[r2SCAN+rVV10] clean GaP(110), surface Ga atom (bonded to 3 P; 0.6 Å below the surface's top heavy atom; one of 6 alike): shortest Ga–P bond = 2.31 angstrom, maximum Ga–P bond length = 2.32 angstrom